We ran B3LYP-D4/C-PCM on the second intermediate in the aqueous cleavage of the In-O bond of In(OH)2(H2O)-OZn(OH)(H2O)2 (a cluster model of an oxide of In, Ga, Zn or Sn, such as IGZO or ITO) by HF with H3O⁺ (3 further explicit waters, etchant at 1 mol/L, its parts already together, a path on which the metal first binds the new group; at this point: with the bond whole and a new group other than water on the metal) and found that its indium–oxygen separation along the bond to the leaving group is 2.334 Å, its indium–fluorine distance in the new bond is 2.055 Å and its angle subtended at the central atom by the added group and the leaving group is 167 °.
We ran B3LYP-D4/C-PCM on the first transition state in the aqueous cleavage of the In-O bond of In(OH)2(H2O)-OSn(OH)3 (a cluster model of an oxide of In, Ga, Zn or Sn, such as IGZO or ITO) by HF2⁻ (3 further explicit waters, etchant at 1 mol/L, a path on which the metal first binds the new group; at this point: In-F forms) and found that its indium–oxygen separation along the bond to the leaving group is 2.195 Å, its imag. freq. (abs. value) is 101 cm-1, its bond-forming In–F distance is 2.830 Å and its ∠(forming bond, bond to LG) is 126 °.
When the intermediate in the aqueous cleavage of the In-O bond of In(OH)2(H2O)-OIn(OH)2(H2O) (a cluster model of In2O3) by HF2⁻ with NH4⁺ (3 further explicit waters, etchant at 1 mol/L, its parts already together, a path on which the metal first binds the new group; at this point: with the bond whole and a new group other than water on the metal) is calculated with B3LYP-D4/C-PCM, the indium–oxygen separation along the bond to the leaving group is 2.153 Å, the indium–fluorine distance in the new bond is 2.146 Å and the angle subtended at the central atom by the added group and the leaving group is 85 °.
We ran B3LYP-D4/C-PCM on the transition state in the aqueous cleavage of the In-O bond of In(OH)2(H2O)-OSi(OH)3 (a cluster model of a silicate of In) by OH⁻ (3 further explicit waters, etchant at 1 mol/L, hydrolysis; at this point: In-O breaks) and found that its indium–oxygen separation along the bond to the leaving group is 2.933 Å and its imag. freq. (abs. value) is 46 cm-1.
We ran B3LYP-D4/C-PCM on the second intermediate in the aqueous cleavage of the In-O bond of [In(OH)3-OSi(OH)3]⁻ (a cluster model of a silicate of In) by HF2⁻ (3 further explicit waters, etchant at 1 mol/L, a path on which the metal first binds the new group; at this point: with the bond whole and a new group other than water on the metal) (remark: continuum solvation is poor at so high a charge) and found that its indium–oxygen separation along the bond to the leaving group is 2.214 Å.
We ran PBE0-D3(BJ) on gaseous In(OAc) and found that its distance from the central In to the ligand O atom is 2.318 Å, its q_IAO of the central In is 0.57 e and its Bader charge of the central In atom is 0.76 e.
We ran B3LYP-D4/C-PCM on the second intermediate in the aqueous cleavage of the In-O bond of In(OH)2(H2O)-OSi(OH)3 (a cluster model of a silicate of In) by F⁻ (3 further explicit waters, etchant at 1 mol/L, a path on which the metal first binds the new group; at this point: with the bond whole and a new group other than water on the metal) and found that its indium–oxygen separation along the bond to the leaving group is 2.370 Å, its indium–fluorine distance in the new bond is 2.094 Å and its angle subtended at the central atom by the added group and the leaving group is 179 °.
We ran ωB97X-D3(BJ) on gaseous In(O2CH)⁺ (doublet, cation of: (formato)indium) and found that its central atom–ligand distance d(In–O) is 2.173 Å and its O–In–O valence angle is 61 °.